First-principles data

Task: estimate the PBEsol on rescaled r2SCAN geometries result for an excess nitrogen atom in a-Ta₇₅Si₂₅ (one supercell, top saddle on the easiest periodic (endless) path, surrounded by Ta at 1.93, 1.95, 2.03, 2.38 Å, no zero-point energy) (remark: not checked against measurements; for H in metallic glasses such barriers are mostly above the measured ones; a learned potential made the glass).
Answer: overall activation barrier per atom for permeation from N₂ in the gas phase -0.34 eV and activation energy for diffusion 2.64 eV

Q: What does r2SCAN on r2SCAN+rVV10 geometries give for a surface Ta atom (bonded to H and 3 N, and to O and C of the adsorbate; level with the adsorbate-free surface's top heavy atom) beside reacted acetic acid (split into C2H3O (on Ta), O (on Ta) and H (on Ta)) on bare θ-TaN(0001), ending in Ta (adsorbate coverage of 1.12 per nm²) (remark: the surface is metastable, as it has a lower form; other products may be lower)?
A: The Bader atomic charge q(Ta) in the electronic ground state is 1.31 e and the Bader charge on core-ionised Ta, counting the hole's positive charge is 0.78 e.

Task: estimate the PBEsol on r2SCAN+rVV10 geometries result for a 180° domain wall on the (010) plane of Pca2_1 Hf₀.₁₂₅Zr₀.₈₇₅O₂ (tetragonal distortion pattern reversed across the wall, polar layers aligned, Pbca-like at the wall, single random configuration of 168 sites) (remark: not checked against measurements).
Answer: domain-wall energy -18 mJ/m²

Task: estimate the HSE06 on r2SCAN geometries result for an O atom (bonded to 2 In and 2 Zn at 2.00 to 2.16 Å) in amorphous In-Zn-O with In:Zn = 2:1 (quenched, defect-free, sample ID 8) (remark: such values missed their lab check; a learned potential made the glass).
Answer: ¹⁷O quadrupole coupling C_Q (eQV_zz/h) -3.70 MHz

Q: What does LC-ωPBE-D3(BJ)/SMD//B3LYP-D4 give for the aqueous cleavage of the Si-Ge bond of Si(GeH3)(OH)2-GeH3 (a cluster model of SiGe) by HF2⁻ (4 further explicit waters, etchant at 1 mol/L, associative path) (remark: this method missed its lab check; ωB97M-V's barriers for Ge and SiGe are far above those from measured etch rates)?
A: The effective activation Gibbs energy at 25 °C (maximum rise above the lowest preceding minimum, reactants included) is 53.8 kJ mol⁻¹ and the log10 of the reaction rate per bond in 1/s from the Eyring equation at 25 °C with 1 M etchant is 3.4.

Task: estimate the DFT-HSE06 result for zirconium-site gallium in monoclinic zirconia (P2₁/c) (charge +1, spin 1, about C1 symmetry, nucleus: Zr with 7 O at 2.06 to 2.27 Å, 3.72 Å from the atom with the most spin) (remark: a lower, rearranged state exists; the isotropic part is numerically unsure by about 3 MHz; the isotropic part lacks core polarization).
Answer: smallest-magnitude principal value of the ⁹¹Zr hyperfine tensor 6.29 MHz, intermediate-magnitude principal value of the ⁹¹Zr hyperfine tensor 7.02 MHz and zirconium-91 principal hyperfine coupling (largest in magnitude) 7.39 MHz

Q: What does DFT-r2SCAN give for the Cl-doped Σ7 (0001) twist grain boundary of hcp Ru (occupying Ru lattice sites, 2.26 solutes per nm²) (remark: the solute changed the boundary's structure)?
A: The nearest-neighbour Cl–Ru spacing (minimum) is 2.32 Å, the Cl solute Bader net charge is -0.52 e and the dilation normal to the GB plane relative to the clean GB is 0.07 Å.

Task: estimate the optB88-vdW//rev-vdW-DF2 result for AlCl₃* dissociation into AlCl₂* and Cl* on Al-terminated RuAl(100) with 13.0 preadsorbed F atoms per nm² (cell cross-section 1.07 nm^2) (remark: the same calculation in rev-vdW-DF2 missed its lab check on clean surfaces' barriers; the barrier may be too high, as the path starts above the reactants' lowest state; the saddle has no imaginary mode on a rigid slab; the surface itself rearranges; the layer rearranges into a higher form than its reference, and a lower one may exist; it binds differently on the clean surface; the clean surface's value is doubtful).
Answer: coverage-induced shift of the transition-state energy from its clean-surface value, both relative to the gas phase 0.79 eV

Task: estimate the harmonic transition-state theory on r2SCAN+rVV10//rev-vdW-DF2 result for the splitting of surface-bound HCOOH into surface-bound CHOH and O on the iridium (211) surface already carrying 1.6 cyclopentadienyl ligands per square nanometer (cell cross-section 1.82 nm^2) (remark: the same calculation in rev-vdW-DF2 missed its lab check on clean surfaces' barriers).
Answer: base-10 logarithm of the forward reaction rate constant in s⁻¹ at 200 °C 5.2, base-10 logarithm of the forward reaction rate constant in s⁻¹ at 300 °C 6.4, base-10 logarithm of the forward reaction rate constant in s⁻¹ at 400 °C 7.3 and log10 of the reverse rate constant in s⁻¹ at 300 °C, per site at unit coverages 0.6

Task: estimate the DFT-r2SCAN result for an interstitial bromine atom in TiAlN₂ (titanium aluminum nitride) (I4₁/amd) (Br on the N site with the host atom pushed off it, p(Br₂) = 1 bar, assuming no compound formation) (remark: not checked against measurements; the small cell strains the interstitial, raising its energy).
Answer: base-10 logarithm of the solid solubility of bromine at 100 °C in atoms per matrix atom -140.8, base-10 logarithm of the solid solubility of bromine at 400 °C in atoms per matrix atom -80.3 and base-10 logarithm of the solid solubility of bromine at 800 °C in atoms per matrix atom -52.1

Task: estimate the rev-vdW-DF2//r2SCAN+rVV10 result for the reaction O-H* + SiMe3(NMe2) → O-SiMe3* + HNMe2 (first ligand exchange) on Si(111), with one OH on each top Si atom (periodic surface cell, 1.15 nm²) (remark: r2SCAN+rVV10 missed its lab check on barriers).
Answer: E_act, greatest rise from an energy minimum to a first-order saddle point 0.50 eV, transition-state energy relative to the separated reactants -0.21 eV and reverse barrier (largest rise from a minimum to a saddle) 0.95 eV

Task: estimate the DFT-HSE06 result for silicon-site phosphorus paired with silicon-site phosphorus in alpha-quartz silica (P3₂21) (spin magnetic moments of 1 and 0 μB in charge states +1 and 0, respectively) (remark: one charge is never the lowest (negative U)).
Answer: (+/0) charge transition level above the VBM 3.66 eV and (+/0) charge transition level below the CBM 4.16 eV

Task: estimate the DFT-r2SCAN result for a Zn atom (bonded to 4 O at 1.93 to 2.01 Å) (the higher in coupling of 2 such) in amorphous In-Zn-O with In:Zn = 1:5 (quenched, defect-free, sample ID 4) (remark: such values missed their lab check; a learned potential made the glass).
Answer: C_Q(⁶⁷Zn) 5.4 MHz and electric-field-gradient (EFG) asymmetry η 0.37

Task: estimate the r2SCAN with HSE06 band edges result for an interstitial titanium atom in ordered Ga₀.₇₅Al₀.₂₅P (P4̄3m) (ordered alloy) (remark: a lower state may be missing; a charge may not be stable).
Answer: maximum stable charge state 4 e and lowest value of q among the stable charge states -1 e

Q: What does TASK give for interstitial C near the SiO₂/4H-SiC interfaces on both polar faces (model 3) (0.6 Å deep in amorphous SiO₂ (interface 2, C-face 4H-SiC(0001̄)/SiO₂), Q = +2: 1 C, 1 O, Q = -2: 1 C, 1 H, 1 O, 1 Si) (remark: one site in one model; a metastable level in HSE06; includes a wider rearrangement of the stack; the same calculation in HSE06 missed its lab check)?
A: The E(+2/+1) − E_V in terms of the 4H-SiC valence band edge is 0.89 eV and the E(+1/0) − E_V in terms of the 4H-SiC valence band edge is 0.20 eV.

Q: What does HSE06 ΔSCF on r2SCAN+rVV10 geometries give for a C atom (bonded to N and 3 C; C-N 1.50 Å, C-C 1.53 Å) of intact adsorbed W(NtBu)2(NMe2)2 on clean β-Si₃N₄(0001) surface (adsorbate coverage of 0.67 per nm²) (remark: its lab check passed, but had no case like this; the surface is metastable, as it has a lower form; partly dissociated, with a bond stretched by over 18%)?
A: The BE(C 1s) relative to E_vac of the surface prior to adsorption (single-line experimental calibration) is 291.52 eV.

Q: What does rev-vdW-DF2//r2SCAN+rVV10 give for the reaction HBr(g) → Br(surface) + 1/2 H2(g) on clean ZrN(100) surface after uptake of 1.2 Br atoms/nm² (0.84 nm^2 surface supercell) (remark: not checked against measurements)?
A: The mean energy of reaction for building up this coverage from zero is -2.40 eV.

Task: estimate the r2SCAN+rVV10//rev-vdW-DF2 result for the reaction Ti(N(CH3)2)4(g) + 1/2 Si2H6(g) → TiSi(s) + 4 CH3NCH2(g) + 7/2 H2(g) (remark: this method missed its lab check, putting depositions too far uphill).
Answer: electronic energy change of the reaction, ΔE 5.39 eV, reaction free energy ΔG(T = 200 °C, p_i = 1 bar for each gas) 0.86 eV, reaction free energy ΔG(T = 300 °C, p_i = 1 bar for each gas) 0.07 eV and reaction free energy ΔG(T = 400 °C, p_i = 1 bar for each gas) -0.73 eV

Task: estimate the DFT-r2SCAN result for an O vacancy with Mg in place of Hf beside it near the interface of amorphous HfO2 on amorphous In2O3 (at a depth of 0.6 Å in amorphous In₂O₃ from interface 1) (remark: one site in one model; a metastable level in HSE06; the glass itself may hold the carrier; a nearby site is lower; a lower state of another sort isn't counted; the same calculation in HSE06 missed its lab check).
Answer: (+1/0) charge transition level above the VBM of amorphous In₂O₃ 0.49 eV

Task: estimate the DFT-HSE06 result for gallium-site germanium paired with gallium-site magnesium in monoclinic gallium oxide (most favourable atomic arrangement for each defect charge) (remark: the supercell may bias an open shell's anisotropy; not checked against measurements).
Answer: change in formation energy per unit tensile biaxial strain in the (001) plane for charge state +1 with the Fermi level at the valence band maximum -123 meV/% and rate of change of formation energy with axial tensile strain, stress applied along [100] only, charge +1, electron chemical potential at the valence band maximum -63 meV/%

Q: What does r2SCAN ΔSCF on r2SCAN+rVV10 geometries give for a surface Hf atom (bonded to 6 O; 1.7 Å below the adsorbate-free surface's top heavy atom) beside reacted Sn(NMe2)4 (turned into C8H25N4Sn (with H from the slab, on Hf and N)) on aminated monoclinic HfO2(001), with 3.8 bridging NH2 and 3.8 bridging OH per nm² (coverage 0.95 per nm²) (remark: its lab check passed, but had no case like this; the surface is metastable, as it has a lower form; its calibration, in a metal, may not carry over; other products may be lower; less sure for a transition metal in a compound)?
A: The BE(Hf 4f7/2) relative to E_vac of the surface prior to adsorption (single-line experimental calibration) is 20.36 eV.

Task: estimate the DFT-r2SCAN result for an excess fluorine atom in a-Ti₄₇N₃₃O₂₀ (in one cell, at the highest saddle of the easiest endless path, with nearby atoms Ti 2.01, Ti 2.16, O 2.28, Ti 2.42, Ti 2.47 Å away) (remark: a learned potential made the glass; no mode is imaginary here, as the unstable one also moves the host).
Answer: lowest of the three F vibrational frequencies with host atoms fixed 122 1/cm, partial-Hessian vibrational frequency (only the F atom displaced, middle of three modes) 341 1/cm and fluorine vibrational wavenumber in the fixed host (highest of three modes) 434 1/cm

Q: What does r2SCAN+rVV10 give for one H2 molecule in WO₃ with an amorphous structure (at the bottleneck of one simulation cell, centered 3.45 Å from the nearest atom of the unperturbed glass, shortest guest–host contact H···O 3.09 Å) (remark: a learned potential made the glass; its cells are open ones, with large voids; the top is approximate, as no saddle converged)?
A: The site-to-site jump distance across the barrier is 2.2 Å, the largest net host-atom displacement for the hop across the barrier is 0.0 Å, the single-hop migration barrier from the shallower site (coarser settings) is 0.00 eV and the energy barrier for that single jump from its lower-energy side at coarser settings is 0.04 eV.

Q: What does LC-ωPBE-D3(BJ)/SMD//B3LYP-D4 give for the aqueous oxidation of the Si-P bond of SiH2(OH)-PH2 (a cluster model of phosphorus-doped silicon) by H2SO5 (3 extra explicit water molecules, etchant 1 M with components pre-complexed, non-lowest alternative, multi-step oxidation) (remark: this method missed its lab check)?
A: The effective activation Gibbs energy at 25 °C (maximum rise above the lowest preceding minimum, reactants included) is 103.4 kJ mol⁻¹.

Q: What does DFT-r2SCAN give for an O atom (bonded to 2 In and 2 Ga; to 1 In and 2 Ga without the defect; 3.99 Å from the defect) at an O vacancy (charge +2; the missing O was bonded to 2 In, 1 Ga and 1 Zn; nearest metals In at 2.0 Å, Zn at 2.0 Å, In at 2.4 Å, Ga at 2.6 Å and Ga at 3.6 Å) in amorphous In-Ga-Zn oxide (In:Ga:Zn = 2:3:1) (remark: not checked against measurements; a learned potential made the glass; without the cell's charged background, about 0.2 eV higher per unit of positive charge; with the core hole its sign may differ)?
A: The O 1s binding energy shift in the initial-state approximation, relative to the O mean in the pristine film is 0.04 eV and the ΔE_B(O 1s, initial state) with respect to the same site in the defect-free cell is 0.26 eV.

Task: estimate the RPBE//rev-vdW-DF2 result for dissociation of adsorbed AlH₂I into AlHI* and H* on Al-terminated NiAl(100) (remark: this method puts whole depositions too far uphill).
Answer: surface reaction energy ΔE, each adsorbate in its own cell -0.38 eV

Task: estimate the DD-PBE0 on HSE06 geometries result for a vacancy of B next to interstitial H in BN (F-43m) (charge 0, spin 1, about C3v symmetry).
Answer: sum of B atomic spin populations -0.03 electrons, sum of H atomic spin populations 0.03 electrons and sum of N atomic spin populations 2.00 electrons

Q: What does PBEsol ΔSCF on r2SCAN+rVV10 geometries give for a surface Ge atom (bonded to 3 Ge, and to N of the adsorbate; 0.4 Å below the adsorbate-free surface's top heavy atom) beside the adsorbed product of the step SiH(NMe2)3 → SiH(NMe2)2* + NMe2* on clean Ge(100)-p(2×2) with buckled dimers (adsorbate coverage of 0.78 per nm²) (remark: its lab check passed, but had no case like this; a 3p hole stands in for the 3d one; the product may have lower forms)?
A: The BE(Ge 3d5/2) relative to E_vac of the surface prior to adsorption (single-line experimental calibration) is 33.79 eV and the Ge 3d5/2 chemical shift referenced to the substrate's own Ge 3d5/2 line is -0.03 eV.

Q: What does DFT-HSE06 give for Os on C's site in C (Fd-3m) (charge +1, spin 1/2, about D2d symmetry, nucleus: C with 4 C at 1.53 to 1.55 Å, 3.93 Å from the atom with the most spin, mean of 4 alike)?
A: The A_iso(¹³C) is 4.35 MHz, the anisotropic ¹³C HFC A_aniso (A∥ = A_iso + 2A_aniso) is 1.06 MHz, the local spin population from Voronoi analysis is 0.006 electrons, the l = 0 projected spin population in the atom's PAW sphere is 0.001 electrons and the l = 1 component of the spin population in the atom's PAW sphere is 0.004 electrons.

Q: What does DFT-HSE06 give for nitrogen-site fluorine paired with gallium-site manganese in wurtzite gallium nitride (charge +2, spin 2, about Cs symmetry, nucleus: Ga with 4 N at 1.94 to 1.98 Å, 3.14 Å from the atom with the most spin, mean of 2 alike)?
A: The C_Q(⁶⁹Ga) is 10.4 MHz, the EFG asymmetry (V_xx − V_yy)/V_zz is 0.37, the local spin population from Voronoi analysis is 0.009 electrons, the l = 0 projected spin population in the atom's PAW sphere is 0.004 electrons and the l = 1 component of the spin population in the atom's PAW sphere is 0.007 electrons.

Task: estimate the DFT-r2SCAN result for Ta₂N (ditantalum nitride) (P3̄m1) (remark: not checked against measurements).
Answer: area-normalised bulk conductance in the ballistic limit ([112̄3̄] direction, 300 K) 0.868 ×10¹⁵ S/m²

Q: What does r2SCAN+rVV10 give for the reaction B(C2H5)3(g) → B(C2H5)2* + C2H5* (dissociative adsorption; B(C2H5)2 goes to the N atom and C2H5 to the Al atom) at two top atoms that face each other across a trough (bare Al and bare N) on pristine AlN(101̄0) (slab area 1.23 nm² per cell)?
A: The length of the newly formed B–N bond in the product is 1.47 Å and the length of the newly formed C–Al bond in the product is 2.05 Å.